Crystal  Space group  Case  Theory  Remark  Result
HfSnPtSe6  R3  (0001)-plane biaxial strain: +2.4%, cell clamped out of plane  HSE06+D3(BJ)  -  lowest ω_opt(Γ) (< 0 if imaginary) 37.90 cm⁻¹
Y3As2Bi  P-3m1  (0001)-plane biaxial strain: +1.6%, cell clamped out of plane  DFT-r2SCAN  -  computed Eg 0.00 eV
Cu2CrInO4  C2/m  -  DFT-PBEsol  not the ground state  length of lattice vector a 5.419 Å; unit-cell parameter b 3.140 Å; unit-cell parameter c 11.41 Å; D_calc 6.124 g/cm³; nearest-neighbor distance averaged over all atoms 1.884 Å; conventional-cell β 90.12 degrees
Mg4Cd2TeSe5  P1  -1% uniaxial strain along [001]  DFT-PBEsol  -  computed Eg 1.61 eV
Al2Se5  C2/m  -  r2SCAN+rVV10  -  effective mass of electrons 0.28 m_0
ZrSn2S3Se3  P3m1  (0001) in-plane biaxial strain of -0.5%  rVV10  -  lowest ω_opt(Γ) (< 0 if imaginary) 19.92 cm⁻¹
VS2  R3m  -  HSE06+D3(BJ)  doubtful  computed Eg 0.40 eV
MgZnS2  P3m1  -  WC  -  computed minimum direct energy gap 2.568 eV
SrZn3Ga  I4mm  -  DFT-HSE06  -  electronic DOS in a window of about ±0.2 eV centered on the Fermi energy 0.384 states/eV per atom
In4PN2Sb  Pm  -  mBEEF  -  electronic DOS in a window of about ±0.4 eV centered on the Fermi energy 0.147 states/eV per atom
SnSi3  Imm2  -1.6% axial strain in the [001] direction  DFT-HSE06  -  computed Eg 0.59 eV
Ru2GaAl  P4/mmm  -  DFT-PBEsol  -  lowest ω_opt(Γ) (< 0 if imaginary) 146.1 cm⁻¹; ab-plane electron-phonon resistivity at 300 K 8.349 μΩ cm; e-ph resistivity at 300 K (I ∥ c) 8.578 μΩ cm; electron-phonon interaction constant lambda 0.369; electronic mean free path at T = 300 K 7.495 nm